Calculated properties

According to a mean-field microkinetic model on RPBE//rev-vdW-DF2 (worse than guessing on published processes), HfCl$_4$/N$_2$H$_4$ thermal ALD of HfN (HfCl$_4$ dosed first) on Hf/N-terminated HfN(100) (doses: 10 Pa for 2 s then 100 Pa for 10 s, with 5 s purges) (remark: this model missed its lab check; the model lacks some of a nitride's states, so a lack of growth may be false; saturation is unsure, as dense layers rebuild the surface; no growth of HfN; that may be false, as this functional puts deposition too far uphill) has a net GPC (Hf, 100 °C) of 0.00 atoms/nm², a net GPC (N, 100 °C) of 0.00 atoms/nm², a net GPC (Hf, 200 °C) of 0.00 atoms/nm², a net GPC (N, 200 °C) of 0.00 atoms/nm², a net GPC (Hf, 300 °C) of 0.0050 atoms/nm² and a net GPC (N, 300 °C) of 0.0067 atoms/nm².

According to a mean-field microkinetic model on optB88-vdW//rev-vdW-DF2 (worse than guessing on published processes), thermal ALD of HfSi on Si-terminated HfSi(210) (axes b < c < a) from Hf(N(CH$_3$)$_2$)4, then SiH$_4$ (doses: 10 Pa for 2 s then 100 Pa for 10 s, with 5 s purges) (remark: this model missed its lab check; growth from the precursor alone may be false; the model has no sink for the precursor's carbon, so any that stays limits growth; saturation is unsure, as dense layers rebuild the surface; no growth of HfSi, with solid SiC favoured; that may be false, as this functional puts deposition too far uphill) has a net GPC (Hf, 100 °C) of 0.00 atoms/nm² and a net GPC (Si, 100 °C) of 0.00 atoms/nm².